Crystal; Space group; experimental value; Functional; Result
Sr3CuGa2; Pnma; -; r2SCAN; "average Sr Bader charge 1.26 e; average Cu Bader charge -0.86 e; average Ga Bader charge -1.46 e"
IrAu3Zn6; P21/m; -; r2SCAN; mean atomic volume 15.0 Å3/atom
Hg(NH₂)Cl; Pmma; Hg(NH2)Cl (phase not stated): density = 5.38 g/cm³ (298 K); r²SCAN+rVV10; "energy above the ground-state hull 124 meV atom⁻¹; cohesive energy 2.76 eV atom⁻¹; ρ 5.60 g/cc; SOC-corrected formation energy -0.452 eV atom⁻¹"
PaPt2Zn; R-3m; -; r2SCAN; density of states at the Fermi energy 0.91 per eV per atom
NiPtZn; Amm2; -; r2SCAN; "number of electrons in occupied 3d states per Ni atom 8.9; centroid of the occupied Ni 3d PDOS (EF = 0) -1.51 eV; number of electrons in occupied 5d states per Pt atom 9.2; centroid of the occupied Pt 5d PDOS (EF = 0) -3.55 eV; number of electrons in occupied 3d states per Zn atom 10; centroid of the occupied Zn 3d PDOS (EF = 0) -7.40 eV"
RhPt₄In; C2/m; -; r2SCAN; "width of the energy range where the principal components of Re ε differ in sign 0.00 eV; mean interband ε″ (800–2500 nm) 67"
Cs4La3PaS8; R-3m; -; r²SCAN+rVV10; "avg. Bader vol. (Cs) 37.2 Å³; avg. Bader vol. (La) 22.0 Å³; avg. Bader vol. (Pa) 21.5 Å³; avg. Bader vol. (S) 33.4 Å³"
Sr2CaPt7B2; R-3m; -; r2SCAN; "4d-projected local density of states at the Fermi level per eV per strontium atom 0.16; 3d-projected local density of states at the Fermi level per eV per calcium atom 0.071; 5d-projected local density of states at the Fermi level per eV per platinum atom 0.11; 2p-projected local density of states at the Fermi level per eV per boron atom 0.15"
Ca2Rh3Al9; C2/c; -; r2SCAN; "plasma energy 3.26 eV; square root of the mean-square Fermi velocity 4.21 ×10⁵ m/s; figure of merit ρ0λ 21.1 ×10⁻¹⁶ Ω m²; plasma frequency along the direction where it is lowest 2.07 eV; max. plasma freq. 3.83 eV; resistivity–mean free path product along the best axis 16.2 ×10⁻¹⁶ Ω m²"
Ba₄GdPt₃O₁₂; C2/m; -; HSE06; calculated E_gap 0.00 eV
GeSi₆₄; P-43m; -; r2SCAN; "dNN(Si–Si) 2.34 Å; shortest Ge–Si distance 2.50 Å"
Ca4Au5Ga3; Cm; -; r2SCAN; "3d-projected local density of states at the Fermi level per eV per calcium atom 0.32; 5d-projected local density of states at the Fermi level per eV per gold atom 0.069; 4s-projected local density of states at the Fermi level per eV per gallium atom 0.046; 4p-projected local density of states at the Fermi level per eV per gallium atom 0.69"